With r2SCAN+rVV10, we obtain for C₃F in R-3m (temperature: 300) an isotope-pure κph at T = 300 K, averaged over directions (BTE, r2SCAN) of 291.71 W m⁻¹ K⁻¹, a r2SCAN BTE 4ph share of heat-carrying phonon scattering at T = 300 K of 10.8 % and a κ-weighted median phonon MFP (r2SCAN, BTE, 300 K) of 167.1 nm. Calculations on delafossite CuGaO2 in R-3m (temperature: 300) with r2SCAN meta-GGA yield an isotope-pure κph at T = 300 K, averaged over directions (BTE, r2SCAN) of 30.75 W m⁻¹ K⁻¹, a r2SCAN BTE 4ph share of heat-carrying phonon scattering at T = 300 K of 14.2 % and a κ-weighted median phonon MFP (r2SCAN, BTE, 300 K) of 125.9 nm. Calculations on Mg₃Zn₃Mn₂Mo₇ON₁₄ in P3m1 with r2SCAN meta-GGA (remark: without scattering by electrons or spins) yield an isotope-pure κph at T = 300 K, averaged over directions (BTE, r2SCAN) of 17.82 W m⁻¹ K⁻¹. Calculations on B2OS2 in R-3m (temperature: 300) with r2SCAN+rVV10 yield an isotope-pure κph at T = 300 K, averaged over directions (BTE, r2SCAN) of 45.02 W m⁻¹ K⁻¹, a r2SCAN BTE 4ph share of heat-carrying phonon scattering at T = 300 K of 8.0 % and a κ-weighted median phonon MFP (r2SCAN, BTE, 300 K) of 187.0 nm. Calculations on Tm₃O₄F in R-3m (temperature: 300) with r2SCAN meta-GGA yield an isotope-pure κph at T = 300 K, averaged over directions (BTE, r2SCAN) of 3.29 W m⁻¹ K⁻¹, a r2SCAN BTE 4ph share of heat-carrying phonon scattering at T = 300 K of 15.0 % and a κ-weighted median phonon MFP (r2SCAN, BTE, 300 K) of 7.2 nm. Calculations on V₂Ni₂Ga₂Ge₇ in Imm2 (temperature: 300) with r2SCAN meta-GGA yield an isotope-pure κph at T = 300 K, averaged over directions (BTE, r2SCAN) of 11.32 W m⁻¹ K⁻¹, a r2SCAN BTE 4ph share of heat-carrying phonon scattering at T = 300 K of 4.4 %, a κ-weighted median phonon MFP (r2SCAN, BTE, 300 K) of 121.6 nm and a r2SCAN isotope effect P = (κ_pure − κ_nat)/κ_nat on the lattice thermal conductivity at 300 K of 5.8 %. Calculations on SrAl13Bi3Sb10Te in P3m1 (temperature: 300) with r2SCAN meta-GGA yield an isotope-pure κph at T = 300 K, averaged over directions (BTE, r2SCAN) of 12.92 W m⁻¹ K⁻¹, a r2SCAN BTE 4ph share of heat-carrying phonon scattering at T = 300 K of 20.3 % and a κ-weighted median phonon MFP (r2SCAN, BTE, 300 K) of 90.5 nm. With r2SCAN meta-GGA, we obtain for rhombohedral copper scandium oxide (temperature: 300) an isotope-pure κph at T = 300 K, averaged over directions (BTE, r2SCAN) of 23.61 W m⁻¹ K⁻¹, a r2SCAN BTE 4ph share of heat-carrying phonon scattering at T = 300 K of 17.6 % and a κ-weighted median phonon MFP (r2SCAN, BTE, 300 K) of 84.6 nm. Calculations on 3R-cuprous aluminate (temperature: 300) with r2SCAN meta-GGA yield an isotope-pure κph at T = 300 K, averaged over directions (BTE, r2SCAN) of 63.11 W m⁻¹ K⁻¹, a r2SCAN BTE 4ph share of heat-carrying phonon scattering at T = 300 K of 9.9 % and a κ-weighted median phonon MFP (r2SCAN, BTE, 300 K) of 81.7 nm. With r2SCAN meta-GGA, we obtain for Al8Si15As9 in P-4m2 (temperature: 300) (remark: without scattering by electrons) an isotope-pure κph at T = 300 K, averaged over directions (BTE, r2SCAN) of 33.88 W m⁻¹ K⁻¹. With r2SCAN meta-GGA, we obtain for Mg6CdO7 in R-3m (temperature: 300) an isotope-pure κph at T = 300 K, averaged over directions (BTE, r2SCAN) of 15.67 W m⁻¹ K⁻¹, a r2SCAN BTE 4ph share of heat-carrying phonon scattering at T = 300 K of 9.6 % and a κ-weighted median phonon MFP (r2SCAN, BTE, 300 K) of 13.3 nm. With r2SCAN+rVV10, we obtain for Mg₃VS₄ in P6₃/mmc (remark: without scattering by spins) an isotope-pure κph at T = 300 K, averaged over directions (BTE, r2SCAN) of 8.59 W m⁻¹ K⁻¹.